Compound; Space group; observed; Theory; Result
NiO (nickel monoxide); No. 194; NiO (NaCl type, Fm-3m): formation enthalpy -58.4 kcal/mol (298 K); r2SCAN+U+rVV10; E_form -1.15 eV per atom
aluminum tantalum niobium oxide (Al4TaNb3O16); No. 6; -; r2SCAN; "G 83.7 GPa; elastic modulus 220 GPa"
Pt2VGa intermetallic; No. 139; -; r2SCAN; magnetization M 0.00 μB/atom
Ba2SrSn6; P-31m; -; r2SCAN; "G 22 GPa; elastic modulus 55 GPa"
lanthanum hafnium arsenide (LaHf3As4); No. 187; -; r2SCAN+rVV10; "crystallographic density Dx 9.33 g/cm³; formation energy ΔEcp relative to the most competing phases 29 meV/atom; cohesion energy 5.88 eV per atom; DOS at EF 0.35 per eV per atom"
niobium iron carbide (Nb2FeC); No. 194; -; r2SCAN; magnetization M 0.53 μB/atom
copper beryllium gallium sulfide (CuBe2GaS4); No. 82; -; derived from r2SCAN and from the RPA on formation and cohesion (on r2SCAN's orbitals); discrepancy in energy of formation between the random-phase approximation and the exchange-correlation functional 0.08 eV per atom
TaPd2Se4; Fd-3m; -; r2SCAN+rVV10; magnetization M 0.00 μB/atom